{"formula": "Cu2SiSSe2(1 0 0) surface", "sg": "Cmc21", "case": "17.0 Å thick", "xc": "PBEsol", "surface energy [J/m²]": 0.2}
{"formula": "Cu2SiSe3", "sg": "Imm2", "case": "(010) surface, 11.5 Å film", "xc": "HSE06", "remark": "doubtful: it includes the strain energy of another functional's geometry", "surface energy [J/m²]": 0.2}
{"formula": "Ga4Co3Mn(1 1 0) surface", "sg": "P4/mmm", "case": "9.9 Å thick", "xc": "PBEsol", "surface energy [J/m²]": 1.8}
{"formula": "SrZnOTe", "sg": "P63mc", "case": "(11-20) surface, 10.4 Å film", "xc": "SevenNet-0 (machine-learned potential)", "surface energy [J/m²]": 0.3}
{"formula": "PdPt5Ge2Si(0 1 0) surface", "sg": "Amm2", "case": "17.1 Å thick", "xc": "r2SCAN", "surface energy [J/m²]": 1.4}
{"formula": "B2NP", "sg": "Pmc21", "case": "(110) surface, 5.0 Å film", "xc": "PET-OMAD-S (machine-learned potential)", "surface energy [J/m²]": 0.1}
{"formula": "SnCr2Ag2S6(1 1 0) surface", "sg": "C2/m", "case": "10.3 Å thick", "xc": "HSE06", "remark": "doubtful: it includes the strain energy of another functional's geometry", "surface energy [J/m²]": 0.7}
{"formula": "Bi2Ca3Sb(10-10) surface", "sg": "P63/mcm", "case": "7.2 Å thick", "xc": "PBEsol", "surface energy [J/m²]": 0.6}
{"formula": "Al2Ga3P4Sb(11-20) surface", "sg": "R3m", "case": "5.9 Å thick", "xc": "MACE-MPA-0 (machine-learned potential)", "surface energy [J/m²]": 0.6}
{"formula": "ZnCaBaP2(1 0 0) surface", "sg": "Cmc21", "case": "4.2 Å thick", "xc": "optPBE-vdW", "remark": "doubtful: it includes the strain energy of another functional's geometry", "surface energy [J/m²]": 0.8}
{"formula": "SrRhCoSi2", "sg": "I-4m2", "case": "(100) surface, 6.0 Å film", "xc": "LDA", "remark": "doubtful: it includes the strain energy of another functional's geometry", "surface energy [J/m²]": 1.7}
{"formula": "NaFr2AsBr6(1 1 0) surface", "sg": "Fm-3m", "case": "15.6 Å thick", "xc": "r2SCAN", "surface energy [J/m²]": 0.2}
{"formula": "ZnTi2Zr3(1 1 0) surface", "sg": "P4/mmm", "case": "6.4 Å thick", "xc": "PET-MAD-S 1.6 (machine-learned potential)", "surface energy [J/m²]": 1.8}
{"formula": "IrRh3", "sg": "Pmmm", "case": "(110) surface, 10.9 Å film", "xc": "HSE06", "remark": "doubtful: it includes the strain energy of another functional's geometry", "surface energy [J/m²]": 2.4}
{"formula": "rhodium diantimonide(0 0 1) surface", "sg": "P21/c", "case": "12.0 Å thick", "xc": "r2SCAN", "surface energy [J/m²]": 0.9}
{"formula": "Cr2As", "sg": "P4/nmm", "case": "(100) surface, 10.5 Å film", "xc": "r2SCAN", "surface energy [J/m²]": 0.3}